Simulation summary

cubic strontium zirconate by DFT-r2SCAN → average electron effective mass 0.51 mₑ
HfSi₅N₈ [I4̄] by DFT (LDA) → average electron effective mass 0.78 mₑ
Ta₃VO₁₀ [Pm], biaxially strained by +1.5% in the (001) plane by DFT-PBEsol (remark: doubtful) → average electron effective mass 3.36 mₑ
Na₅LiS₆ [Amm2], -2.25% biaxial strain in (001), no Poisson relaxation by DFT (LDA) → average electron effective mass 0.33 mₑ
ordered Ge₀.₂₅Si₀.₇₅O₂ [Cmmm], +3% biaxial strain in (001), no Poisson relaxation by DFT-PBE → average electron effective mass 0.37 mₑ
cubic SrF2 [Fm-3m], +1.5% biaxial strain in the (001) plane by DFT-PBE → average electron effective mass 0.52 mₑ
zincblende tin carbide [F4̄3m] by MS2 → average electron effective mass 0.07 mₑ
Cd3ZnF8 [Cmmm] by GLLB-SC → average electron effective mass 0.52 mₑ
B₂NP [Pmm2] by r2SCAN+D3(BJ) → average electron effective mass 0.53 mₑ
Ge3N4 [P31c] by DFT (LDA) → average electron effective mass 0.27 mₑ
Cd3SSe2 [Cm], -0.5% uniaxial strain along [001] by DFT-r2SCAN → average electron effective mass 0.12 mₑ
YTaBr₇Cl [P1], biaxially strained by -1.2% in the (100) plane by optB88-vdW (remark: doubtful) → average electron effective mass 1.92 mₑ
Hf₂SnPtS₈ [P2/m], uniaxial strain ε = -0.8% along [100] by PBE+D3(BJ) → average electron effective mass 0.48 mₑ
ordered Cd₀.₂Zn₀.₈Se [I4̄m2], biaxially strained by -2% in the (100) plane by DFT-PBEsol → average electron effective mass 0.09 mₑ
lead titanate [Pm3̄m], external pressure of 5 GPa by DFT-r2SCAN (remark: doubtful) → average electron effective mass 0.68 mₑ
ordered Ge₁.₅Si₁.₅N₄ [Pm] by DFT-PBE → average electron effective mass 0.37 mₑ